Simulation summary

Formula; Case; Theory; Remark; Bulk modulus K (VRH) [GPa]; Arithmetic mean of the Voigt and Reuss shear moduli [GPa]
(Sr, Ta)-codoped t-ZrO2 (P42/nmc) with dopants on 6.25% and 12.5% of cation sites, respectively; stress-free, one quasi-random Zr26Ta4Sr2O64 cell; r2SCAN+rVV10; "not checked against measurements; the tetragonal cell is distorted, and is tetragonal only on average; the atoms moved further after the cell was relaxed, which leaves some stress"; 125; 44